Computed values

* KTcO(PO₄) in C2/m: DFT (r2SCAN) heat of formation -2.15 eV/atom